First-principles data

[r2SCAN+rVV10] Cl-covered Si(001)-2×1, strained by −1.5% in its plane, reaction SiCl2(g) + Cl* → SiCl3* (insertion in a surface bond) at a surface Si atom, 2.29 nm² cell: ZPE shift of the forward reaction barrier, from the adsorbed state = 0.00 eV, ZPE(TS) − ZPE(separated reactants) = 0.02 eV, change in the pre-reaction adsorption energy on including ZPE = 0.01 eV, ΔE_ZPE of the product state, referenced to the separated reactants = 0.07 eV
[r2SCAN+rVV10] Ge(100)-(2×1), with one Cl on each dimer atom, etch step (*Ge)2(*GeCl)GeCl + Cl2(g) → (*Ge)2GeCl2 + *GeCl2 (Cl2 breaking the Ge-Ge dimer bond), 1.28 nm² cell (remark: its electronic state is in doubt): difference in zero-point energy between the transition state and the adsorbed state (TS minus adsorbed) = -0.03 eV, ΔZPE of the transition state relative to the separated reactants = -0.02 eV
[r2SCAN+rVV10] β-Si3N4(0001) passivated by 6.0 NH2 and 6.0 NH per nm², etch step (*N)2(*NH)Si(NH2) + HF(g) → (*N)2(*NH)SiF + NH3(g) (HF replacing NH2, with a neighbouring group of the surface as the proton's relay), 1.50 nm² cell (remark: the saddle covers only a later part of the step): difference in zero-point energy between the transition state and the adsorbed state (TS minus adsorbed) = -0.03 eV, ΔZPE of the transition state relative to the separated reactants = 0.05 eV
[r2SCAN+rVV10] W(110) with 8.0 O per nm² on its terrace, etch step *WO + *O → WO2(g) (the W is an adatom, and takes O from the terrace), 1.13 nm² cell: ΔE_ZPE for the activation barrier = -0.01 eV, zero-point correction to the reaction energy to the separated products = -0.03 eV
[r2SCAN+rVV10] (100)-(2×1) Si0.5Ge0.5 with one H on each dimer atom, etch step (*Si)2(*SiH)GeH + H2O(g) → (*Si)2GeH(OH) + *SiH2 (H2O breaking the Ge-Si dimer bond), at a site where one Ge atom starts bonded to H at 1.54, Si at 2.40, Si at 2.41, Si at 2.44 Å, 1.22 nm² cell (remark: one random arrangement of the alloy): difference in zero-point energy between the transition state and the adsorbed state (TS minus adsorbed) = -0.01 eV, ΔZPE of the transition state relative to the separated reactants = 0.04 eV, ZPE contribution to the adsorption energy of the unreacted adsorbed state = 0.05 eV, zero-point contribution to the reaction energy, referenced to the separated reactants and taken to the product = -0.01 eV
[r2SCAN+rVV10] amorphous SiO2 with 4.1 OH per nm², etch step (*O)SiF3 + FNO(g) → *ONO + SiF4(g) (FNO breaking the last Si-O back bond; once the site has reacted with 2 HF), at the Si that starts bonded to F at 1.56, F at 1.57, F at 1.57 and O at 1.60 Å, whose 1.60 Å bond breaks, 1.45 nm² cell (remark: one patch of a glass that a learned potential made; one site of one small amorphous model; the surface is metastable, as it has a lower form): zero-point energy term ΔZPE in the reaction barrier from the adsorbed state = 0.00 eV, ΔZPE (separated reactants → TS) = 0.02 eV, ZPE(adsorbed reactant state) − ZPE(separated reactants) = 0.02 eV, ΔE_ZPE (separated reactants → separated products) = 0.01 eV
[r2SCAN+rVV10] Cu(111) + 1.1 Cl nm⁻² (terrace), etch step *CuCl + *Cl → CuCl2(g) (the Cu is an adatom, and takes Cl from the terrace), 0.88 nm² cell (remark: the saddle may be that of another motion): ΔE_ZPE for the activation barrier = -0.01 eV
[r2SCAN+rVV10] GaN(10-10), with one NH2 on each top Ga and one H on each top N, reaction N-GaMe2* + NH3 → N-GaMe(NH2)* + CH4 (co-reactant's ligand exchange; following N-H* + GaMe3 → N-GaMe2* + CH4; the grafted Ga is bonded to one N and one NH2 of the surface), 0.99 nm² cell: ZPE shift of the forward reaction barrier, from the adsorbed state = -0.16 eV, ZPE(TS) − ZPE(separated reactants) = -0.08 eV, change in the pre-reaction adsorption energy on including ZPE = 0.08 eV, ZPE(separated products) − ZPE(separated reactants) = -0.01 eV
[r2SCAN+rVV10] Re(0001) + 1.0 F nm⁻² (terrace), etch step *ReF4 + *F → ReF5(g) (the Re is an adatom, and takes F from the terrace), 1.05 nm² cell: ΔE_ZPE for the activation barrier = -0.01 eV
[r2SCAN+rVV10] adsorbate-free Si(001)-(2×1) with one C atom immediately below the reaction site, reaction AsH3(g) → AsH2* + H* (dissociative adsorption) at the two atoms of one dimer (bare Si and bare Si), 2.36 nm² cell: ZPE shift of the forward reaction barrier, from the adsorbed state = -0.08 eV, ZPE(TS) − ZPE(separated reactants) = -0.01 eV, change in the pre-reaction adsorption energy on including ZPE = 0.07 eV, ΔE_ZPE of the product state, referenced to the separated reactants = 0.07 eV
[r2SCAN+rVV10] AlN (11-20) surface, otherwise clean, reaction H* + H* → H2(g) (recombinative desorption) at two bonded surface atoms (Al-H and N-H), 1.07 nm² cell: zero-point vibrational energy correction to the barrier height = -0.10 eV, zero-point energy correction to the reaction energy to the separated products = -0.20 eV
[r2SCAN+rVV10] Au(111) with 3.4 Br per nm² on its terrace, etch step *AuBr + *Br → AuBr2(g) (the Au is an adatom, and takes Br from the terrace), 1.16 nm² cell: ΔE_ZPE for the activation barrier = 0.00 eV